Calculated properties

amorphous Sb12Ga9Te79 / r²SCAN+D3 (remark: a learned potential made the glass) / formation energy -0.025 eV/atom
amorphous Si93Al7 oxynitride with 6% N / r2SCAN (remark: a learned potential made the glass) / formation energy -2.770 eV/atom
Al$_{0.5}$Si$_{0.25}$Y$_{0.25}$O$_{1.63}$ glass / r2SCAN (remark: a learned potential made the glass) / formation energy -3.254 eV/atom
amorphous Si55Ta39Y6 oxide / r2SCAN (remark: a learned potential made the glass) / formation energy -2.979 eV/atom
Si$_{0.63}$Ta$_{0.3}$Y$_{0.07}$O$_{2.12}$ glass / r2SCAN (remark: a learned potential made the glass) / formation energy -2.978 eV/atom
As$_{0.32}$Sb$_{0.16}$Se$_{0.52}$ glass / r²SCAN+D3 (remark: a learned potential made the glass) / formation energy -0.062 eV/atom
silicon aluminum scandium oxynitride glass (Al/(Si+Al+Sc) = 0.24, Sc/(Si+Al+Sc) = 0.07, N/(N+O) = 0.33) / r2SCAN (remark: a learned potential made the glass) / formation energy -2.308 eV/atom
melt-quenched amorphous 59.2SiO$_{2}$–26.8Al$_{2}$O$_{3}$–14.1Y$_{2}$O$_{3}$ (mol%) / r2SCAN (remark: a learned potential made the glass) / formation energy -3.164 eV/atom
Si$_{0.2}$Te$_{0.184}$Se$_{0.616}$ glass / r²SCAN+D3 (remark: a learned potential made the glass) / formation energy -0.201 eV/atom
Si$_{0.74}$Y$_{0.21}$Ti$_{0.05}$O$_{1.9}$ glass / r2SCAN (remark: a learned potential made the glass) / formation energy -3.092 eV/atom
As$_{0.21}$Sb$_{0.09}$Se$_{0.14}$S$_{0.56}$ glass / r²SCAN+D3 (remark: a learned potential made the glass) / formation energy -0.039 eV/atom
amorphous Ge21As7Te72 / r²SCAN+D3 (remark: a learned potential made the glass) / formation energy 0.067 eV/atom